DFT results

PBEsol+SOC predicts that Ir2Si (space group Pnma) has a Tc (μ* = 0.10) of 0.99 K and a Tc (μ* = 0.16) of 0.19 K.
DFT-r2SCAN gives β′-AlTiNi2 a Tc (μ* = 0.10) of 4.0 K and a Tc (μ* = 0.16) of 1.8 K.
PBEsol+SOC gives ZrPtAl (space group P-62m) a Tc (μ* = 0.10) of 3.1 K and a Tc (μ* = 0.16) of 1.4 K.
PBEsol+SOC predicts that BiPd6Mg (space group P4/mmm, #123) has a Tc (μ* = 0.10) of 0.00 K and a Tc (μ* = 0.16) of 0.00 K.
DFT-r2SCAN predicts that In3S4 (space group Fd-3m, #227) has a Tc (μ* = 0.10) of 14 K and a Tc (μ* = 0.16) of 11 K.
PBEsol+SOC predicts that MoW (space group Cmmm, #65) has a Tc (μ* = 0.10) of 0.33 K and a Tc (μ* = 0.16) of 0.00 K.
DFT-r2SCAN gives BiPd (space group P63/mmc, #194) a Tc (μ* = 0.10) of 0.68 K and a Tc (μ* = 0.16) of 0.16 K.
DFT-r2SCAN gives SnPd5Si (space group P4/mmm, #123) a Tc (μ* = 0.10) of 0.00 K and a Tc (μ* = 0.16) of 0.00 K.
DFT-r2SCAN gives InZr3 (space group Pm-3m, #221) a Tc (μ* = 0.10) of 0.95 K and a Tc (μ* = 0.16) of 0.17 K.
DFT-r2SCAN gives Al7Ag2Ca3 (space group R-3m, #166) a Tc (μ* = 0.10) of 0.29 K and a Tc (μ* = 0.16) of 0.00 K.
PBEsol+SOC gives Sc2Ir5P2 (space group P4/mmm) a Tc (μ* = 0.10) of 0.00 K and a Tc (μ* = 0.16) of 0.00 K.
DFT-r2SCAN gives WV4Ta (space group F-43m, #216) a Tc (μ* = 0.10) of 0.00 K and a Tc (μ* = 0.16) of 0.00 K.